Calculated properties

Mo2SeS3 in Cm | DFT (LDA) | energy relative to the composition-weighted average of MoS2 and MoSe2 in their R3m forms: 3.208 meV atom⁻¹